Simulation summary

ordered Al0.75Ga0.25P (P-43m), -1.6% biaxial strain in the (111) plane
functional: GGA-PBE
cell volume per atom: 20.4 Å^3/atom